Computed values

At the r²SCAN+U level, ferric phosphate [Pc] shows a net magnetic moment μ of 0.0 μ_B/atom.
At the r²SCAN linear response, Monte Carlo level, BaNi2F6 [P4/mmm] shows a Néel temperature from linear-response theory of 252 K.
At the HSEsol level, BaGa2SiTe6 [P1] shows a calculated smallest direct gap of 2.10 eV, a ρ_calc of 5.43 g/cc and a ΔE vs. competing phases of 18 meV atom⁻¹.
According to r2SCAN, potassium vanadium bromide (KVBr3) [Pnma] has a ρ_calc of 3.70 g/cc, a ΔE vs. competing phases of -4 meV atom⁻¹ and a cohesive energy Ec of 3.48 eV/atom.